When the gas-phase dissociative ionization e⁻ + AsH2(OSiMe3) → AsH2⁺ + OSiMe3 + 2 e⁻ is calculated with ωB97M-V//ωB97X-D3(BJ) (remark: not checked against measurements), the minimum energy thermochemically required for the reaction at 0 K is 12.71 eV.

We ran B2GP-PLYP-D3(BJ)//ωB97X-D3(BJ) on the gas-phase reaction e + Ni(CO) → Ni⁺ + CO + 2e (remark: not checked against measurements) and found that its minimum energy thermochemically required for the reaction at 0 K is 10.46 eV.

We ran r2SCAN-D4//ωB97X-D3(BJ) on the NH2⁺ + WCl4 + 2e⁻ fragmentation channel of gas-phase WCl4(NH2) under electron impact (remark: not checked against measurements) and found that its minimum energy thermochemically required for the reaction at 0 K is 14.19 eV.

We ran r2SCAN-D4//ωB97X-D3(BJ) on the loss of Br⁻ from SrBr2 on gas-phase electron attachment to leave neutral SrBr (remark: not checked against measurements) and found that its minimum energy thermochemically required for the reaction at 0 K is 1.04 eV.